| Compound | Space group | System | Functional | Remark | Result |
|---|---|---|---|---|---|
| amorphous In-Ga-Zn-O (In:Ga:Zn = 1:4:1) | - | Ga atom (bonded to 5 O; 3.93 Å from the defect) at an O vacancy holding one H (charge -1; as H on metal; the missing O was bonded to 1 In, 2 Ga and 1 Zn; nearest metals Zn at 2.1 Å, In at 2.2 Å, Ga at 2.2 Å, Ga at 2.8 Å and Zn at 3.1 Å) | LAK on r²SCAN geometries | such values missed their lab check; a learned potential made the glass; it may ionize in a larger cell; metals trap two of the electrons, and in HSE06 such forms are almost never as stable as charge +1 | ⁷¹Ga quadrupolar coupling constant C_Q -14.0 MHz |
| aqueous conversion of [Cu(C8H4O4)(H2O)2]⁻ (T-shaped, singlet, ligand bound by 1 carboxyl O) to [Cu(C8H4O4)(H2O)]⁻ (linear, singlet, ligand bound by 1 carboxyl O) | - | balanced by liquid water; ligand, in any protonation state: phthalate | ωB97M-V/SMD//B3LYP-D4 with no outer waters | not checked against measurements | standard Gibbs free energy change at 25 °C -1.8 kJ mol⁻¹ |
| adsorbate-free Si(001)-(2×1) strained biaxially by +3.0% in the surface plane | - | reaction Bi (adatom) + Si (top layer) → Bi (top layer) + Si (adatom) (incorporation of an adatom), 2.51 nm² surface cell | HSE06-D3(BJ)//r²SCAN+rVV10 | not checked against measurements; a bare dimer is flat rather than buckled in some state; on this stretched face a flat dimer may be lower | ΔE_inc (negative if favourable) -0.18 eV |
| thermal ALD of NiSi on Ni/Si-terminated NiSi(010) (axes b < a < c) from Ni(EtCp)2, then SiH3CH3 | - | doses: 10 Pa for 2 s then 100 Pa for 10 s, with 5 s purges | a mean-field microkinetic model on optB88-vdW//rev-vdW-DF2 (worse than guessing on published processes) | this model missed its lab check; growth from the precursor alone may be false; the model has no sink for the precursor's carbon, so any that stays limits growth; unlimited, CVD-like growth from an endless supply of gas, off the film's composition, with solid C favoured; the precursor alone deposits more if its residues can form a compound; the cycles swing, perhaps falsely, and their mean is taken | net Ni growth per cycle at 400 °C 0.23 atoms/nm²; net Si growth per cycle at 400 °C 0.47 atoms/nm² |
| wurtzite AlN | P63mc | C on N's site next to Ca on Al's site, charge +4, C1 symmetry, atom: the defect's C, with 1 N and 2 Al as neighbours | r²SCAN | - | highest local vibrational mode (LVM) frequency with only this atom allowed to move 1656 cm^-1; single-atom vibrational frequency along the axis of intermediate stiffness with all other atoms frozen 326 cm^-1; ν̃_E (softest axis, all other atoms fixed) 312 cm^-1 |
| Ti2CN | I41/amd, tetragonal | V_Ti–B complex, B adjacent to 1 N and 2 C | r²SCAN+rVV10 on rescaled r²SCAN geometries | not checked against measurements | interstitial B–vacancy binding energy without zero-point correction (positive = attractive) 4.43 eV; energy released when the vacancy captures an interstitial B atom (positive if exothermic, with r²SCAN zero-point correction) 4.45 eV |
| oxygen vacancy in amorphous InGaZnO4 | - | 168-atom cell, configuration 8 | HSE06 (relaxed in HSE06) + transition-state theory with r²SCAN prefactors | a learned potential made the glass; not checked against measurements; corrected for the glass's own relaxation; a lower path may be missing | log10 of the Arrhenius prefactor of the diffusivity in cm²/s for charge +2 between 100 and 400 °C -1.7 |
| diamond cubic elemental silicon | Fd-3m, cubic | Mn–B defect pair (Mn_i–B_Si), spin magnetic moments of 5 and 4 μB in charge states +1 and 0, respectively | HSE06 + one-dimensional multiphonon theory | from an extrapolated curve; other routes probably dominate; such values missed their lab check badly, and real capture can be far faster | direct multiphonon electron capture cross-section at 300 K, charge state +1 1.1e-16 cm²; direct multiphonon electron capture cross-section at 150 K, charge state +1 2.6e-17 cm²; direct multiphonon electron capture cross-section at 450 K, charge state +1 3.9e-16 cm²; electron trapping coefficient at 300 K via direct multiphonon emission, trap charge state +1 prior to capture 2.3e-09 cm³/s; thermal activation energy of σ_n near 300 K, electron capture at q = +1 0.07 eV |
| ferroelectric o-phase (Pca21) HfO2 (111) layer between two grounded Ru (0001) contacts | - | 6 cation planes thick, hcp Ru strained to fit the film, abrupt single-domain model, polarization counted from cubic fluorite, with 1/2 F added for each outermost cation at its top interface, polarized away from the top interface | RPBE on r²SCAN+rVV10 geometries | not checked against measurements | out-of-plane internal field E_int in the film (positive if parallel to the polarization) -1.6 MV/cm |
| the gas-phase ligand exchange Ir(Me-amd)(CO)2 + SiH2Cl2 → IrCl(CO)2 + SiH2ClN(C(CH3)(NCH3))(CH3) | - | Me-amd: N,N'-dimethylacetamidinate | ωB97X-D3(BJ) | - | r(Ir–N) of the reacting bond in the first reactant 2.08 Å; BO_Mayer(Ir–N) of the reacting bond in reactant 1 1.02; Ir Hirshfeld charge (first reactant) 0.06 e; length of the silicon–chlorine bond that reacts in the second reactant 2.04 Å; Mayer bond order in reactant 2 of the Si–Cl bond involved in the reaction 1.18; charge on the silicon centre in the second reactant by Hirshfeld partitioning 0.35 e |
| hydrogen-terminated germanium (111) with one Ge-H bond per top-layer atom | - | etch step (*Ge)2Ge(OH)2 + H2O(g) + H2O(g) → (*Ge)Ge(OH)3 + *GeH + H2O(g) (H2O breaking the Ge-Ge back bond, with a second H2O as the proton's relay; once the site has reacted with 1 H2O), 1.25 nm² surface cell | rev-vdW-DF2//r²SCAN+rVV10 | not checked against measurements | co-adsorption energy of the two reactant molecules (negative if bound) -0.96 eV; net energy change from isolated reactants to isolated products 0.37 eV; reaction energy E_rxn (separated reactants to separated products, best of the sites sampled) 0.30 eV; E(adsorbed products) − E(separated reactants) -0.02 eV; E_des of the gaseous product 0.39 eV |
| magnesium monoxide | Fm-3m, cubic | Sc–Ga defect pair (Sc_Mg–Ga_Mg), minimum-energy configuration at every charge state | DD-r²SCAN | the supercell may bias an open shell's anisotropy; not checked against measurements | biaxial strain coefficient of the defect formation energy ((001) plane, tensile positive), lowest value over all orientations, charge state -1, Fermi energy at the valence-band edge -311 meV/%; largest (most positive) strain derivative of the formation energy among defect orientations, (001) biaxial tension, charge state -1, Fermi level at the valence band maximum -277 meV/%; minimum ∂E_form/∂ε over orientations, uniaxial tension along [110] with lateral relaxation, charge state -1, Fermi level at E_v -179 meV/%; max. dE_f/dε over orientations (uniaxial stress ∥ [110], tensile ε > 0, q = -1, E_F = E_VBM) -82 meV/% |
| amorphous In-Ga-Zn oxide (In:Ga:Zn = 3:1:2) | - | In atom (bonded to 5 O; to 6 O without the defect; 2.42 Å from the defect) at an O vacancy (charge +2; the missing O was bonded to 2 In and 1 Zn; nearest metals Zn at 2.2 Å, In at 2.3 Å, In at 2.4 Å, Zn at 2.7 Å and In at 3.0 Å) | r²SCAN | not checked against measurements; a learned potential made the glass; includes a lasting rearrangement of the glass; without the cell's charged background, about 0.2 eV higher per unit of positive charge; with the core hole its sign may differ | initial-state In 1s core-level binding energy shift relative to the In average in the defect-free film 0.35 eV; In 1s binding energy shift without final-state effects, relative to the same atom in the absence of the defect 0.34 eV |
| a-InGaO (In:Ga = 3:1) | - | In atom (bonded to 6 O; 3.43 Å from the defect) at interstitial H (charge +1; as a hydroxyl; nearest metals Ga at 2.4 Å, In at 2.6 Å, In at 2.7 Å, In at 2.8 Å and In at 3.1 Å) | LAK on r²SCAN geometries | such values missed their lab check, which had only other elements; a learned potential made the glass | ¹¹⁵In nuclear quadrupole coupling constant (C_Q) 162 MHz |
| fluorinated monoclinic HfO2(-111), with 18.3 F per nm² | - | Cl atom (bonded to Zr, and to Hf of the surface) of intact adsorbed ZrCl4, coverage 0.76 per nm² | PBEsol ΔSCF on r²SCAN+rVV10 geometries | its lab check passed, but had no case like this; the surface is metastable, as it has a lower form; partly dissociated, with a bond stretched by over 18% | Cl 2p3/2 binding energy (referenced to the vacuum level of the adsorbate-free surface, calibrated to one measured line) 204.72 eV |
| [Ni(NH3)4(H2O)2]³⁺ dissolved in water | - | doublet state, octahedral geometry | B3LYP-D4/C-PCM with no outer waters | - | Ni–N(ammine) bond distance 1.950 Å; d(Ni–OH2) 2.187 Å |
| hydroxylated α-Al2O3(0001) surface (15.3 bridging OH nm⁻²) | - | reaction O-AlMe(OiPr)* + H2O → O-Al(OH)(OiPr)* + CH4 (co-reactant's ligand exchange; following O-H* + AlMe2(OiPr) → O-AlMe(OiPr)* + CH4; the grafted Al is bonded to one O and one OH of the surface), 1.37 nm² surface cell | RPBE//r²SCAN+rVV10 | not checked against measurements | E_rxn at the most stable site found (separated products vs. separated reactants) -1.45 eV |
| MoO2Br2* → MoO2Br* + Br* on Mo(321) precovered with 6.3 Br/nm² | - | surface cell area 1.11 nm² | harmonic transition-state theory on optB88-vdW//rev-vdW-DF2 | the same calculation in rev-vdW-DF2 missed its lab check on clean surfaces' barriers; the saddle has no imaginary mode on a rigid slab; the layer rearranges into a higher form than its reference, and a lower one may exist; may be too fast, as any rise to the separated fragments isn't counted | log10(s_r) at 300 °C, with s_r the reactive sticking coefficient without blocking by the layer 0.0 |
| bare (110)-oriented W | - | band of the W-O stretch of O bonded to Mo and three W (mixed with the Mo-O stretch of O bonded to Mo and three W; the highest in wavenumber of 3 such; one mode per cell) at the reacting site after the step MoO2Cl* → MoO2* + Cl* (earlier: MoO2Cl2 dissociates at its bond to Cl), cell area 1.1 nm² | PBEsol | such values missed their lab check in r2SCAN+rVV10; other bonds also changed, which the equation doesn't show; the product may have lower forms | harmonic frequency 519 cm^-1 |
| H-decorated V_N near the interface between Si3N4 and the polar GaN surfaces | - | Si3N4/GaN interface 1, gallium-polar (0001) orientation of the GaN, 3.9 Å into the GaN | TASK | one site in one model; one charge is only metastable; the same calculation in HSE06 missed its lab check | 0/-1 CTL relative to the GaN VBM 3.39 eV |
| C diffusion along the coincidence interface of Rh(111) with Ti(0001) | - | matched at 16:13 surface cells, rotated by 13.9°, Ti strained by 1.6% and 1.6% | PBEsol | the same calculation in r2SCAN missed its lab check; an idealized interface; metastable, as the host can rebuild around the defect; the defect probably lies lower away from the interface | activation energy Q for diffusion parallel to [-101], incl. any defect formation 0.72 eV; activation energy Q for diffusion parallel to [1-21], incl. any defect formation 0.72 eV; change in diffusion activation energy from bulk to boundary (direction of lowest activation energy) -1.10 eV; Q_gb − Q_v + E_seg (minimum over directions, E_seg < 0 for segregation) -1.72 eV |
| rock salt GaN with Zn on 12.5% of the cation sites and Ge on 12.5% of the cation sites | - | stress-free, one quasi-random Ga36Zn6Ge6N48 cell | PBEsol | the same calculation in HSE06 missed its lab check | calculated band gap E_g (counting any defect levels) 0.0 eV |
| (0001) face of 4H-SiC fully covered with OH, one on each surface Si atom | - | ordered monolayer of the aminosilane C15H35NOSi (O-H* + R-SiMe2(NMe2) → O-SiMe2R* + HNMe2, R = 11-hydroxyundecyl) | optB88-vdW on rev-vdW-DF2 geometries | not checked against measurements; on the hexagonally stacked one of this polytype's two terraces; a small difference, which magnifies errors | grafting energy per additional molecule between grafting densities of 2.44 and 3.05 nm⁻² (negative = favourable) -1.5 eV |
| HfZrO4 | P21 | Ti on Hf's site, an ordered alloy | DD-RSH-CAM | less sure for a partly filled d or f shell; a charge may not be stable; the carriers may be the host's own; this method missed its lab check | (-2/-4) CTL above the VBM 6.51 eV; (-2/-4) CTL below the CBM 0.21 eV |